Simulation summary

PBEsol on HSE06 geometries predicts that an O vacancy with added H (charge +3; 0.4 Å into the amorphous InGaZnO4 from the interface; nearest its centre are H at 0.0 Å, O at 1.0 Å and O at 2.3 Å) in a stack of bilayer of a-Al2O3 on top of a-InGaZnO4 (remark: atoms' shifts narrowly missed their lab check; one small model of the interface; includes a wider rearrangement of the stack; an unsure alignment; atoms move off their sites; the passivant doesn't stay bonded at the defect) has an initial-state O 1s binding energy shift due to the defect, for a single atom 1.0 Å from the defect centre of 1.71 eV, an initial-state O 1s binding energy shift due to the defect, for a single atom 2.3 Å from the defect centre of 0.35 eV, an initial-state O 1s binding energy shift due to the defect, for a single atom 2.4 Å from the defect centre of 0.86 eV, an initial-state O 1s binding energy shift due to the defect, for a single atom 2.5 Å from the defect centre of 0.61 eV, an initial-state Ga 2p binding energy shift due to the defect, for a single atom 2.5 Å from the defect centre of 0.24 eV and an initial-state In 3d binding energy shift due to the defect, for a single atom 2.5 Å from the defect centre of 0.54 eV. DD-r2SCAN gives a vacancy of O in wurtzite BeO (P63mc) (net spin 1 μB at charge +1 and 0 μB at charge 0) (remark: such values missed their lab check) a vertical emission energy for radiative capture of an electron by the defect in charge state +1 of 4.40 eV, an E_opt (vertical), electron photoionization to the conduction band from charge 0 of 8.19 eV, a vertical emission energy for recombination of a valence band hole with the defect in charge state 0 of 3.52 eV and a vertical photoionisation energy for hole release from charge state +1 of 7.31 eV. LAK on r2SCAN geometries gives an O atom (bonded to 3 In; 3.52 Å from the defect) at an O vacancy (charge +2; the missing O was bonded to 2 In and 1 Zn; nearest metals Zn at 2.3 Å, In at 2.3 Å, In at 2.5 Å, Zn at 3.0 Å and Zn at 3.1 Å) in amorphous In-Zn oxide (In:Zn = 5:1) (remark: such values missed their lab check; a learned potential made the glass) an electric quadrupole coupling constant C_Q of the O-17 nucleus of 4.61 MHz. PBEsol ΔSCF on r2SCAN+rVV10 geometries predicts that an N atom (bonded to 2 C and Hf, and to Si of the surface) of intact adsorbed Hf(NEtMe)4 on fluorine-terminated (101) surface of α-cristobalite SiO2 with 4.9 F atoms/nm² (coverage 0.61 per nm²) (remark: not checked against measurements) has a N 1s CLS (reference: N bound to 2 C and 1 Hf in gas-phase TEMAHf) of 2.14 eV. DD-PBE0 on HSE06 geometries predicts that a H–Mn defect pair (H_i–Mn_Ga) in GaN (charge +1, spin 2, about Cs symmetry) has a total spin population on the Ga atoms of 0.09 electrons, a total spin population on the H atoms of 0.09 electrons, a total spin population on the Mn atoms of 3.64 electrons and a total spin population on the N atoms of 0.19 electrons. LAK on r2SCAN geometries gives an In atom (bonded to 6 O at 2.11 to 2.36 Å) in amorphous In-Ga-Zn oxide (In:Ga:Zn = 3:1:1) (defect-free, quenched sample 5) (remark: such values missed their lab check, which had only other elements; a learned potential made the glass; the sign means little, as η is near 1) a ¹¹⁵In nuclear quadrupole coupling constant (C_Q) of 157 MHz. HSE06 ΔSCF on r2SCAN geometries gives an Y–Ta defect pair (Y_Hf–Ta_Hf) in HfZrO4 (Pc) (polar orthorhombic phase, Hf and Zr in alternate (001) planes, charge 0, atom: O with 1 Ta at 1.89 Å, 1 Zr at 2.24 Å and 1 Y at 2.33 Å, 1.9 Å from the defect) (remark: such values missed their lab check) an O 1s core-level shift relative to the same site in the perfect crystal of 0.36 eV and an O 1s XPS chemical shift vs. the mean of all oxygen sites in the defect-free crystal of 0.12 eV. DD-RSH-CAM predicts that C on Sb's site in stibnite Sb2S3 (Pnma) (on the 4c site with 5 S neighbours at a mean 2.70 Å) (remark: a charge may not be stable; this method missed its lab check on levels) has a no-phonon line energy for hole trapping by the defect in charge state -1 of 1.58 eV, a lattice relaxation energy for hole capture by the -1 charge state of 0.31 eV, an average phonon energy for hole capture in charge state -1 of 36 meV, a lower-bound estimate of the Huang–Rhys parameter S for hole trapping in charge state -1 of 8.8, a classical nonradiative hole-trapping barrier (defect charge -1 before capture) of 1.28 eV and an E_em (radiative h⁺ capture, initial charge -1) of 1.27 eV. RPBE gives a single adsorbed aluminum atom on (111)-oriented silver strained 3% in biaxial tension (remark: the same calculation in r2SCAN+rVV10 missed its lab check on metal adatoms) an E_b of the adatom relative to the free atom (negative = bound) of -2.134 eV. DD-PBE0 on HSE06 geometries predicts that a H–S defect pair (H_i–S_O) in monoclinic HfO2 (P21/c) (charge 0, spin 1/2, on the O site with 3 Hf at a mean 2.08 Å, about C1 symmetry, nucleus: O with 3 Hf at 2.08 to 2.12 Å, 4.16 Å from the atom with the most spin) (remark: this charge is never the stable one) has an isotropic hyperfine parameter a for ¹⁷O of -14.6 MHz, an electron–nuclear dipolar coupling constant T for ¹⁷O (A∥ = A_iso + 2T) of -4.44 MHz, a ¹⁷O quadrupole coupling constant of -1.28 MHz and a Voronoi atomic spin population ρ of 0.029 electrons. HSE gives a Li–Ca defect pair (Li_Ga–Ca_Ga) in β-Ga2O3 (C2/m) (charge 0, spin 1/2, on the Ga site with 4 O at a mean 1.84 Å and the Ga site with 6 O at a mean 2.00 Å, about C1 symmetry, nucleus: O with 3 Ga at 1.84 to 1.94 Å, 2.57 Å from the atom with the most spin) a principal component of A(¹⁷O) with the smallest absolute value of -1.06 MHz, a ¹⁷O principal hyperfine coupling constant (middle by magnitude) of -1.18 MHz, a largest-magnitude principal value of the ¹⁷O hyperfine tensor of -8.36 MHz and an A_iso^core(¹⁷O) of 1.52 MHz. RPBE//r2SCAN+rVV10 gives the reaction H(g) + F* → HF(g) (abstraction by a radical) at a surface C atom on otherwise H-covered diamond(001)-2×1 (a neighbouring C bears H, 1.01 nm² cell) (remark: r2SCAN+rVV10 missed its lab check on barriers) an activation barrier from the adsorbed state of 0.76 eV, a ΔE‡ measured from the infinitely separated reactants of 0.83 eV, a barrier for the back reaction of the adsorbed products of 2.08 eV and an energetic span of the reaction path, desorption included (largest rise from any state to a later one) of 0.83 eV. rev-vdW-DF2 gives CHC(C)N adsorbed on Co/Si-terminated CoSi2(110) a net Bader charge of the adsorbate of -3.24 e, a ΔΦ_ads at an area of 1.21 nm² per adsorbate of -0.09 eV and a highest harmonic vibrational frequency of the adsorbate of 2994 cm-1. GGA-PBEsol gives cubic AlAs (F-43m) (in biaxial tension in (111), equal strains in the plane, free along its normal) an average in-plane true stress at 12% biaxial strain of 12.0 GPa, an average in-plane true stress at 14% biaxial strain of 12.7 GPa, an average in-plane true stress at 16% biaxial strain of 13.3 GPa, an average in-plane true stress at 18% biaxial strain of 13.6 GPa, an average in-plane true stress at 20% biaxial strain of 13.8 GPa and an average in-plane true stress at 22% biaxial strain of 13.8 GPa. r²SCAN predicts that a free-standing 1.07 nm diameter [110] nanowire of cubic AuAl2 (Fm-3m) (21 atoms per repeat, as Al14Au7) (remark: partly reconstructed from the ideal cut) has a N(E_F) of 0.340 states/(eV atom). r2SCAN+rVV10 with HSE06 band edges gives Ta in an interstitial position in cubic Mg3CdTe4 (P-43m) (an ordered alloy) (remark: a lower state may be missing) a lowest value of q among the stable charge states of -1 e. r2SCAN on r2SCAN+rVV10 geometries predicts that a surface Rh atom (bonded to H and 9 Rh, and to Si of the adsorbate; 0.1 Å above the adsorbate-free surface's top heavy atom) beside reacted SiH2 (split into SiH (on Rh) and H (on Rh)) on adsorbate-free Rh(111) (coverage 1.01 per nm²) (remark: other products may be lower) has a Bader charge on Rh in the ground state of -0.31 e and a Rh Bader charge (core-hole state, incl. hole charge) of -0.35 e. LAK on r2SCAN geometries predicts that MgZnO2 (Pmc21) with 6.25% of the Mg sites occupied by Sn (1.3×10²¹ cm⁻³) (ordered alloy, periodic array of neutral dopants, at the undoped r2SCAN lattice, no spin-orbit coupling) (remark: not checked against measurements; one dopant per cell can't show mixed charge states) has a number of delocalized host-band carriers per dopant atom of 0.00. GGA-PBEsol predicts that monoclinic P21/c Hf0.5Zr0.5O2 with 12.5% cation-site La doping and 3.12% of O sites vacant for charge compensation (clamped to the polar phase's (001) plane at +2% biaxial strain, in its own lowest orientation, one quasi-random Hf14Zr14La4O62 cell) (remark: not checked against measurements; the polar phase is strongly distorted) has a ΔE relative to the polar Pca2_1 film of -39.9 meV per formula unit. HSE predicts that As on Zn's site in MgZn3Se4 (P-43m) (an ordered alloy) (remark: the host's gap may be too narrow) has a (+/0) defect level above the top of the valence band of 1.78 eV, a (+/0) defect level below the bottom of the conduction band of 0.86 eV, a (0/-) defect level above the top of the valence band of 2.30 eV and a (0/-) defect level below the bottom of the conduction band of 0.33 eV. GGA-PBEsol gives Pca2₁ ZrO2 with 3.12% Sc on cation sites and 1.56% Cl on anion sites (stress-free, one quasi-random Zr31ScO63Cl cell, uniform polarization reversal through the tetragonal structure) (remark: the same calculation in r2SCAN+rVV10 missed its lab check; real films switch at far lower fields) an intrinsic E_c from the steepest slope of the path (forward) of 9.7 MV/cm and a theoretical intrinsic coercivity from the steepest slope of the polarization-reversal path, backward of 11.0 MV/cm. ωB97M-V/SMD//B3LYP-D4 gives the aqueous cleavage of the Si-O bond of Si-OH at a bridgehead of the cage Si(OSiH2O)3SiH (a cluster model of SiO2) by H3PO4 (3 further explicit waters, etchant at 1 mol/L, associative path) (remark: this method missed its lab check) a gas-phase electronic energy term in the Gibbs free energy barrier ΔG‡ at 25 °C of -103.6 kJ mol⁻¹, an implicit-solvent correction to the activation free energy at 25 °C of 88.7 kJ mol⁻¹, a ΔZPE term of the free-energy barrier ΔG‡ at 25 °C of 12.8 kJ mol⁻¹, a thermal enthalpy correction to ΔG‡ (excluding ZPE) at 25 °C of -3.0 kJ mol⁻¹ and an activation entropy term −TΔS‡ at 25 °C of 68.2 kJ mol⁻¹. LAK on r2SCAN geometries predicts that the O atom (of those within 4 Å) whose 1s level changes most at an O vacancy (charge 0) in amorphous In-Ga-Zn oxide (In:Ga:Zn = 1:3:6) (remark: such values missed their lab check; a learned potential made the glass; some sites may ionize in a larger cell; some sites include a lasting rearrangement of the glass) has a ¹⁷O NMR quadrupolar coupling magnitude abs(C_Q), averaged over 33 sites of 3.23 MHz, a smallest magnitude of C_Q = e²qQ/h for ¹⁷O among 33 sites of 1.30 MHz, a ¹⁷O C_Q magnitude (max of 33 sites) of 5.37 MHz, a standard deviation (1σ) of the magnitude of the ¹⁷O quadrupolar coupling constant C_Q over 33 sites of 1.27 MHz and an average absolute ¹⁷O quadrupole coupling constant C_Q for the 3 sites where O is bonded to 1 Ga and 2 Zn of 4.45 MHz. r²SCAN gives an O atom (bonded to 2 In, 1 Ga and 1 Zn; 2.85 Å from the defect) at an O vacancy holding two H (charge 0; as two H on metals; the missing O was bonded to 2 In and 2 Zn; nearest metals In at 2.0 Å, Zn at 2.1 Å, Zn at 2.2 Å, In at 2.9 Å and Ga at 3.1 Å) in amorphous mixed oxide of indium, gallium and zinc in the atomic proportions 1:1:4 (remark: such values missed their lab check; a learned potential made the glass) an electric quadrupole coupling constant C_Q of the O-17 nucleus of -1.67 MHz and a quadrupolar asymmetry parameter η_Q of 0.50. LAK on r2SCAN geometries predicts that a Ga atom (bonded to 5 O at 1.89 to 2.07 Å) in amorphous Ga-Zn-O with Ga:Zn = 1:1 (defect-free, quenched sample 8) (remark: such values missed their lab check; a learned potential made the glass) has a ⁷¹Ga QCC (C_Q) of 7.2 MHz. PBEsol ΔSCF on r2SCAN+rVV10 geometries predicts that a surface N atom (bonded to 2 H and 2 Si; donating an H bond to N, donating an H bond to O, donating an H bond to S; 2.1 Å below the adsorbate-free surface's top heavy atom) beside reacted MeSO3H (split into CH3O3S (with no bond to the surface) and H (on N)) on amorphous Si2N2O with 1.7 NH2, 3.4 OH and 3.4 NH per nm² (coverage 0.85 per nm²) (remark: its lab check passed, but had no case like this; one small patch, and a learned potential made the glass; the surface is metastable, as it has a lower form; other products may be lower) has a N 1s core ionization energy (relative to the vacuum level of the surface with no adsorbate, calibrated using one experimental peak) of 404.25 eV and an E_B(N 1s) − E_B(substrate N 1s) of 1.96 eV. HSE06 on r2SCAN geometries predicts that a Ga atom (neighbours O at 1.84, 1.90, 2.04 and 2.18 Å; H at 1.55 Å; nearest metal Ga at 2.85 Å; 1.55 Å from the defect) at an O vacancy holding one H (charge -1; as H on metal; the missing O was bonded to 3 Ga; nearest metals Ga at 1.7 Å, Ga at 1.8 Å, Ga at 2.2 Å, Zn at 2.9 Å and Ga at 3.1 Å) in amorphous Ga-Zn-O with Ga:Zn = 2:1 (remark: such values missed their lab check; a learned potential made the glass; metals trap two of the electrons) has a ⁷¹Ga QCC (C_Q) of 26.1 MHz and a quadrupolar asymmetry parameter η_Q of 0.45. r2SCAN+rVV10 gives the band of the antisymmetric N-H stretch of weakly hydrogen-bonded NH2 bonded to Si (3 modes per cell) at the reacting site before the step N-H* + RuCp2 → N-Ru(C5H5)* + CpH on β-Si3N4(0001) with 6.0 NH2 and 6.0 NH per nm² (1.5 nm² cell) (remark: not checked against measurements) an IR band intensity per simulation cell (electric field along the surface normal) of 11 km/mol. HSE06+D3(BJ) gives a near-interface oxygen vacancy in the a-Al2O3/SnO(001) stack (2.7 Å into the amorphous Al2O3 from interface 1, total charge 0, reaction: the O vacancy + H2 → 2 H on its cations) (remark: one path at one site in one model; the products have a lower arrangement; not checked against measurements) a reverse barrier of 1.55 eV and a reaction energy ΔE_r (E_FS − E_IS) of -1.06 eV. r²SCAN gives ZnO (P63mc) with Bi on 6.25% of the Zn sites (2.6×10²¹ cm⁻³) (periodic array of neutral dopants, at the undoped r2SCAN lattice, no spin-orbit coupling) (remark: not checked against measurements; the mass is rough, as the band is strongly mixed) a Fermi-surface band velocity as a fraction of the undoped band's, corrected for folding by the dopant superlattice of 0.79. DD-PBE0 on HSE06 geometries gives a vacancy of O in ZrSiO4 (I41/amd) (charge +1, spin 1/2, about Cs symmetry, nucleus: Zr with 8 O at 2.11 to 2.29 Å, 3.66 Å from the atom with the most spin) (remark: this charge is never the stable one) a quadrupolar coupling constant of ⁹¹Zr of 22.4 MHz and a Voronoi atomic spin population ρ of 0.010 electrons. HSE gives N_O close to the interface of the a-SiO2/a-InGaZnO4 heterostructure, model no. 2 (3.5 Å into the amorphous InGaZnO4 from interface 2) (remark: one site in one model; a metastable level; includes a wider rearrangement of the stack; this method missed its lab check) a defect level (+2/+1) above E_V of a-InGaZnO4 of 1.26 eV.